Task: estimate the PBE0-D3(BJ) result for gaseous SiF3(O2CH).
Answer: Si-F internuclear separation (center-ligand) 1.562 Å, min. d(Si-O) (central atom–ligand) 1.642 Å, longest Si–O coordination distance at the Si center 2.913 Å, IAO partial charge of the central Si atom 2.09 e and q_Bader(Si), central atom 3.33 e

Task: estimate the LAK ΔSCF on r2SCAN geometries result for an O atom (neighbours Ga at 1.82 Å (which has 4 O), Zn at 1.88 Å (4 O), Zn at 2.14 Å (4 O), In at 2.26 Å (5 O); 2.81 Å from the defect) at an O vacancy holding two H (charge 0; as two H on metals; the missing O was bonded to 2 In and 1 Ga; nearest metals Ga at 1.8 Å, In at 2.3 Å, Zn at 2.8 Å, In at 2.9 Å and Zn at 3.5 Å) in a-InGaZnO4 cooled at a rate of 270 × 10¹² K/s (remark: not checked against measurements; a learned potential made the glass; includes a lasting rearrangement of the glass).
Answer: O 1s core-level shift (CLS) from the mean O binding energy in the pristine film 0.43 eV

Q: What does CCSD(T)//ωB97X-D3(BJ) give for gaseous GaFBr2 (name: dibromofluorogallium)?
A: The VIE is 11.34 eV.

Q: What does transition-state theory on HSE06-D3(BJ)//r2SCAN+rVV10 give for the reaction [C5H7O2]* + TiCl4 → Cl* + [C5H7O2]TiCl3 at a full inhibitor layer of acetylacetone (enol) (bound by Hacac + NH2* → C5H7O2* + NH3; 3.4 per nm²) on amorphous Si3N4 with 4.3 NH2 and 4.3 NH per nm² (1.16 nm² cell, gas at 10 Pa) (remark: not checked against measurements; a higher saddle may lie on the way; its edge-sharing tetrahedra may be unusually reactive; one patch of a glass that a learned potential made; the slab has a lower form; with estimated vibrations)?
A: The log10 of the net rate per site in s⁻¹ at 150 °C, ignoring competing reactions is -29.9, the log10 of the net rate per site in s⁻¹ at 250 °C, ignoring competing reactions is -24.2 and the log10 of the net rate per site in s⁻¹ at 350 °C, ignoring competing reactions is -20.3.